First-principles data

When a C vacancy in 4H-silicon carbide (k configuration on the C sublattice, M(q = 0) = 0 μ_B, M(q = -1) = 1 μ_B) is calculated with DD-r²SCAN (remark: a lower electronic state was found; one charge is never the lowest (negative U); such values missed their lab check), the free-to-bound emission linewidth at 0 K (hole capture in charge state -1) is 0.40 eV.
We ran r²SCAN-D4//ωB97X-D3(BJ) on the product complex of the gas-phase ligand exchange TiCl4 + Zn(C2H5)2 → Ti(C2H5)Cl3 + Zn(C2H5)Cl (singlet) (remark: not checked against measurements) and found that its enthalpy at 298 K with respect to the infinitely separated reactants is -54.0 kJ/mol.
We ran PBEsol on HSE06 geometries on Na substituting for Ga in wurtzite gallium nitride (P6₃mc) (charge 0, spin 1, about Cs symmetry, nucleus: Ga with 4 N at 1.93 to 1.94 Å, 1.94 Å from the atom with the most spin, mean of 2 alike, the higher in isotropic coupling's size of 2 such) (remark: the isotropic part lacks core polarization) and found that its A_iso(⁶⁹Ga) is -37.2 MHz and its axial hyperfine coupling constant b of ⁶⁹Ga (with A∥ = a + 2b) is 1.03 MHz.
When TbScO₃ ilmenite (fully relaxed) is calculated with HSE06 on r²SCAN+rVV10 geometries (remark: not checked against measurements; the ilmenite-type cell's phonons weren't tested), the energy relative to perovskite is 236.0 meV per formula unit.
When the gas-phase ion-pair formation e⁻ + Hf(tBu)(OMe)3 → Hf(tBu)(OMe)2⁺ + OCH3⁻ + e⁻ is calculated with PBE0-D3(BJ)//ωB97X-D3(BJ) (remark: not checked against measurements), the Eth (thermochemical, 0 K) is 9.22 eV.
We ran DFT-r2SCAN on an In atom (neighbours O at 2.13, 2.14, 2.18, 2.23, 2.24 and 2.26 Å; nearest metal Ga at 3.04 Å; 4.94 Å from the defect) at an O vacancy (charge +1; the missing O was bonded to 2 In and 1 Ga; nearest metals Ga at 1.8 Å, In at 2.4 Å, In at 3.0 Å, Zn at 3.1 Å and In at 3.4 Å) in InGaZnO₄ in a low-density amorphous state at 5.53 g/cm³ (remark: a learned potential made the glass; it may ionize in a larger cell; this form is never the stable one in HSE06) and found that its atomic s spin population ρs in the PAW sphere is 0.005 electrons, its p contribution to the atom's net spin in its projector augmented-wave (PAW) sphere is 0.002 electrons and its spin-up minus spin-down d occupation in the atom's PAW sphere is 0.001 electrons.
We ran rev-vdW-DF2 on CH₃Cl on the Si-terminated IrSi(011) surface (axes b < a < c) (remark: this method missed its lab check) and found that its adsorption energy E_ads (negative = bound) is -0.48 eV and its formation energy taking CH₄(g), HCl(g) and H₂(g) as reference states is 0.37 eV.
We ran rev-vdW-DF2//r²SCAN+rVV10 on RuO₄ on mono-H-terminated Si(100)-(2×1), both dimer atoms carrying one H each (molecularly adsorbed at 0.85 per nm²) (remark: not checked against measurements; the gap nearly closes, so it's sensitive to the cell and method; at best metastable, as a reacted form is lower in r2SCAN+rVV10; a bond of the surface opens) and found that its adsorption energy (negative if bound) is -2.94 eV.
We ran HISS on an O vacancy near the interface of SiO2 on Si0.5Ge0.5(001) strained to Si (4.5 Å into the amorphous SiO2 from interface 2, at a site bonded to 2 Si) (remark: one site in one model; not converged with the cell's size; the same calculation in HSE06 missed its lab check) and found that its effective correlation energy U (negative for negative-U behavior), charge state +1 is -1.85 eV.
We ran rev-vdW-DF2 on CHCHC on CN/Rh(111) at a precoverage of 2.0 CN/nm² (in-plane cell area 1.01 nm²) and found that its shortest adsorbate-to-substrate C–Rh bond distance is 1.93 Å, its adsorbate C–C bond length is 1.43 Å and its d(C–H) in the adsorbate is 1.10 Å.
When an isolated pair of neutral F and Tc atoms (lowest electronic state found, spin-unrestricted) is calculated with scalar-relativistic LDA (remark: unlike r2SCAN's), the excess of α over β electrons at an interatomic distance of 0.2 Å is 0.00 and the excess of α over β electrons at an interatomic distance of 1.3 Å is 0.00.
When the reaction Si-O + H2O → Si-OH + H-O of one molecule with one Si-O bond in amorphous carbon-doped silicon oxide (SiCOH) with a methyl/Si molar ratio of two thirds (represented by Si₂₇C₁₈O₄₅H₅₄) (at one 1.64 Å bond picked for a low product, with the attacked Si bonded to 3 O and 1 C, and the leaving O to 2 Si at an angle of 140° to the bond, in the product) is calculated with r²SCAN+rVV10 (remark: the glass is a bond-switching model), the net Bader charge of the silicon atom under attack is 3.16 e, the leaving O Bader charge is -1.50 e, the Bader charge on the O atom of the molecule is -1.47 e and the net atomic charge of the transferred H from Bader analysis is 0.67 e.
When an N atom (bonded to 3 Si at 1.76 to 1.79 Å; 1.8 Å from the defect's centre; 0.9 Å into the 4H-SiC from the interface) at a Si dangling bond (backed by two C and one N) (charge 0; spin moment 1 μB; 0.7 Å into the 4H-SiC from the interface) in a stack of nitrided SiO₂ on the (112̄0) face of 4H-SiC is calculated with r²SCAN ΔSCF on HSE06 geometries (remark: atoms' shifts narrowly missed their lab check; one small model of the interface; the mean of any spin-split line), the ΔEB(N 1s) relative to the same atom in the defect-free system is -0.03 eV.
We ran transition-state theory on HSE06-D3(BJ)//r²SCAN+rVV10 on the etch step *Hf + *NH2 + HF(g) + H2O(g) → *Hf-F + H2O(g) + NH3(g) (HF turning NH2 into NH3, with H2O as the proton's relay) on aminated monoclinic HfO₂ (001), bearing 3.8 bridging NH₂ per nm² and 3.8 bridging OH per nm² (surface area of 1.06 nm² per cell) (remark: not checked against measurements; the products lie above the transition state; the surface is metastable, as it has a lower form) and found that its log10 k (k in s⁻¹) at 25 °C, starting from the adsorbed state is 11.8.
When the gas-phase reaction of PtCl₂(CO)₂ with (CH₃)₃CNH₂ to form Pt((CH₃)₃CNH)Cl(CO)₂ by proton transfer and HCl elimination is calculated with PW6B95-D3(BJ)//ωB97X-D3(BJ) (remark: the same calculation in ωB97M-V missed its lab check on transition metals' reaction enthalpies), the reaction enthalpy ΔHr (298 K) is 75.8 kJ/mol.
When CCHCHCH(C)O adsorbed on Ir(211) is calculated with optB88-vdW//rev-vdW-DF2 (remark: the same calculation in rev-vdW-DF2 missed its lab check), the formation energy taking CH₄(g), H₂O(g) and H₂(g) as reference states is 5.06 eV.